Simulation summary

[vdW-DF-cx] ZnAlBO4 (No. 82), +1.6% equibiaxial strain in (001): calculated VBM–CBM gap = 3.96 eV
[r2SCAN] Pt4SO3 (No. 121): polycrystalline longitudinal sound velocity = 4.370 km s⁻¹, transverse elastic wave velocity in the polycrystal = 1.785 km s⁻¹, θD^el = 248.3 K
[PBEsol] Mg2Zr2Ga (I4/mmm): cell volume per atom = 20.5 Å3/atom
[r2SCAN] Mg2Zn3STe4 (No. 160), biaxially strained by +1.5% in the (11-20) plane, cell otherwise fixed: calculated VBM–CBM gap = 1.61 eV
[optPBE-vdW] Ta2WTi2C5 (No. 156): electronic density of states near the Fermi level (within about 0.2 eV) = 0.601 states/eV per atom
[r2SCAN] Na2HgSiSe4 (No. 121): me* = 0.28 m₀
[HSE06] InGaP2 (No. 156), uniaxially strained by -1.5% along [1-100]: calculated VBM–CBM gap = 1.46 eV [experiment: unstrained InGaP2 (phase not stated): band gap 1.8 eV]
[PET-MAD-S 1.6 (machine-learned potential)] Nb7Mo (No. 139) (remark: without LO-TO splitting): top zone-centre optical mode = 197 1/cm
[PET-OMAD-S (machine-learned potential)] Al3GaP2As2 (No. 38), uniaxially strained by -1.6% along [100]: cell volume per atom = 21.4 Å3/atom
[PET-OMat-S (machine-learned potential)] ZrNb2C (No. 65) (remark: without LO-TO splitting): top zone-centre optical mode = 665 1/cm
[PET-OMAD-S (machine-learned potential)] epsilon-Au3In (remark: without LO-TO splitting): top zone-centre optical mode = 160 1/cm
[r²SCAN+rVV10] Hf2SnS3Se3 (No. 146), keeping the Hf2TiS3Se3 lattice: lowest zone-center optical phonon frequency (negative if imaginary) = 55.30 1/cm
[PET-MAD-S 1.6 (machine-learned potential)] TiTaNb4N6 (No. 187): B0 = 246 GPa
[PET-OMAD-S (machine-learned potential)] Sn5SSe2Te2 (R3m): cell volume per atom = 27.5 Å3/atom
[optB88-vdW] YScCu6 (No. 123), keeping the YScZn6 lattice: electronic density of states near the Fermi level (within about 0.2 eV) = 0.617 states/eV per atom
[PBEsol] VRhSb (No. 216), pressure: 2.5 GPa: cell volume per atom = 17.7 Å3/atom